Calculated properties

With evGW0@r2SCAN, we obtain for B3N2P (Imm2) (+3.6% biaxial strain in the (100) plane, other dimensions held) a calculated energy band gap of 1.65 eV.
Calculations on SnBi4O7 (P-3m1) with revTPSS yield an electronic DOS in a window of about ±0.4 eV centered on the Fermi energy of 0.126 states/eV per atom.
With MACE-MPA-0 (machine-learned potential), we obtain for Si6SnC2Ge3 (Fmm2) an arithmetic mean of the Voigt and Reuss shear moduli of 21.21 GPa, a VRH-averaged elastic modulus E of 57.60 GPa, a highest Γ-point phonon frequency of the simulation cell of 521.3 cm⁻¹, an energy of mixing ΔE_mix (reference states: Si2CGe and Si2SnGe, both in space group Fmm2) of 12.73 meV atom⁻¹, a ν_H of 0.358 and an isotropic aggregate V_P of 4.918 km s⁻¹.
Calculations on ZrCuSn (P6_3mc) (+0.5% biaxial strain in the (0001) plane) with MGGAC yield an electronic DOS in a window of about ±0.2 eV centered on the Fermi energy of 0.347 states/eV per atom.
With r²SCAN, we obtain for MgZn4Te5 (I-4m2) (remark: without LO-TO splitting) a maximum zone-center phonon frequency (no LO-TO splitting) of 297 cm⁻¹.
With TASK, we obtain for MgPb2ZnTe4 (R3m) a hole effective mass m_h* harmonically averaged over directions of 0.667 mₑ.
With PET-OMAD-S (machine-learned potential), we obtain for IrCu2Al (P2/m) an atomic volume of 12.7 A^3/atom.
Calculations on Cs2InScS4 (P-3m1) with vdW-DF-cx yield a ΔE_f of -1.66 eV per atom.